TmCo4B (P6/mmm) was studied in DFT-r2SCAN (remark: 4f moments left out), where its fractional change in magnetic moment per fractional change in volume equals 1.23 and its bulk modulus under hydrostatic loading equals 172 GPa. tetragonal EuRh2Si2 (I4/mmm) was studied in DFT-r2SCAN, where its theoretical band gap equals 0.00 eV.